Calculated properties

When tetragonal PmGdO<sub>2</sub>I<sub>2</sub> (space group P4mm) is calculated with r²SCAN+rVV10, the net magnetic moment excluding Pm 4f moments is 0.00 μB per formula unit.
We ran r²SCAN on tetragonal PmGdV<sub>2</sub>O<sub>8</sub> (space group I-4m2) and found that its net magnetic moment excluding Pm 4f moments is 7 μB per formula unit and its magnetisation without the promethium 4f contribution is 0.49 T.
We ran r²SCAN+rVV10 on rhombohedral Rb<sub>4</sub>CePm<sub>3</sub>S<sub>8</sub> (space group R-3m) and found that its net magnetic moment excluding Pm 4f moments is 1 μB per formula unit and its magnetisation without the promethium 4f contribution is 0.025 T.